Compound & Case & Functional & Remark & Result \\
\hline
monoclinic (P21/c) ZrO2 with Si on 18.8% of the cation sites & stress-free, one quasi-random Zr26Si6O64 cell & r²SCAN+rVV10 & the monoclinic phase is strongly distorted; a more distorted form of the stress-free monoclinic phase is lower & ε$_{r}$^S (static, mean) 20.4; minimum principal value of the static relative permittivity tensor at fixed strain 17.1; intermediate principal value of the clamped static dielectric tensor 19.9; ε$_{max}$^S (static, largest principal value) 24.1 \\
tetragonal (P42/nmc) ZrO2 with Nd on 6.25% of the cation sites and compensating vacancies on 1.56% of the O sites & clamped to the polar phase's (111) plane at 0% biaxial strain, in its own lowest orientation, one quasi-random Zr30Nd2O63 cell & r²SCAN+rVV10 & this method missed its lab check; the tetragonal cell is distorted, and is tetragonal only on average & ε$_{r}$^S (static, mean) 43.8; static permittivity normal to the film at fixed strain, with its fourfold axis at about 55° to the film's normal 45.7; minimum principal value of the static relative permittivity tensor at fixed strain 23.3; intermediate principal value of the clamped static dielectric tensor 41.7; ε$_{max}$^S (static, largest principal value) 66.4 \\
vacancy-compensated Al-doped Pca2₁ Hf$_{0.5}$Zr$_{0.5}$O$_{2}$, Al on 6.25% of cation sites and vacancies on 1.56% of O sites & (111) growth plane, 0% biaxial strain, disorder represented by a single quasi-random Hf$_{15}$Zr$_{15}$Al$_{2}$O$_{63}$ supercell & LDA & not checked against measurements & ε$_{r}$^S (static, mean) 25.1; low-frequency dielectric constant along the growth direction at constant strain 26.7; average ion-clamped dielectric constant ε$_{∞}$ 5.22; clamped static relative permittivity along a (long axis) 20.5; static dielectric constant along b at fixed strain 25.5; static k value along the polar c axis at fixed strain 29.3 \\
periodic (001) heterostructure of rutile-structured TiO$_{2}$ and GeO$_{2}$ & layers alternately 2 and 1 cation planes thick, stress-free, space group P21/c, a ≤ b in the ideal rutile setting, mechanically clamped single-domain response at 0 K & GGA-PBEsol & the same calculation in r2SCAN+rVV10 missed its lab check; undoped rutile TiO2 comes out much too soft & ⟨ε$_{s}$⟩ 60.1; static permittivity ε$_{⊥}$ perpendicular to the layers 54.2; static relative permittivity along the a axis 68.1; static dielectric tensor component ε$_{bb}$ 57.9; static permittivity ε$_{c}$ 54.2 \\
vacancy-compensated B-doped Pca2₁ ZrO$_{2}$, B on 6.25% of cation sites and vacancies on 1.56% of O sites & 0 GPa, Zr$_{30}$B$_{2}$O$_{63}$ quasirandom supercell, single configuration & LDA & - & ε$_{r}$^S (static, mean) 23.4; clamped static relative permittivity along a (long axis) 20.4; static dielectric constant along b at fixed strain 24.0; static k value along the polar c axis at fixed strain 25.9 \\
vacancy-compensated Sr-doped Pca2₁ HfO$_{2}$, Sr on 3.12% of cation sites and vacancies on 1.56% of O sites & (001) growth plane, 0% biaxial strain, disorder represented by a single quasi-random Hf$_{31}$SrO$_{63}$ supercell & LDA & not checked against measurements & ε$_{r}$^S (static, mean) 21.2; low-frequency dielectric constant along the growth direction at constant strain 21.6; average ion-clamped dielectric constant ε$_{∞}$ 5.10; clamped static relative permittivity along a (long axis) 19.1; static dielectric constant along b at fixed strain 22.8; static k value along the polar c axis at fixed strain 21.6 \\
TiO$_{2}$:Si (rutile, 1 Si_Ti in 8 f.u.) & (110) film clamped to the lattice of SnO2, space group P1, the ideal rutile cell's axes a ≤ b, single domain at 0 K and fixed strain & GGA-PBEsol & the same calculation in r2SCAN+rVV10 missed its lab check; for one orientation of the dopants; the cell is polar, so this may be a frozen ferroelectric's response; undoped rutile TiO2 comes out much too soft & ⟨ε$_{s}$⟩ 41.8; static dielectric constant ε$_{s}$ normal to the film plane 35.7; static relative permittivity along the a axis 41.8; static dielectric tensor component ε$_{bb}$ 39.3; static permittivity ε$_{c}$ 44.3 \\
monoclinic (P21/c) Hf0.5Zr0.5O2 with Y on 12.5% of the cation sites and compensating vacancies on 3.12% of the O sites & stress-free, one quasi-random Hf14Zr14Y4O62 cell & r²SCAN+rVV10 & - & ε$_{r}$^S (static, mean) 18.1; minimum principal value of the static relative permittivity tensor at fixed strain 15.6; intermediate principal value of the clamped static dielectric tensor 18.6; ε$_{max}$^S (static, largest principal value) 20.1 \\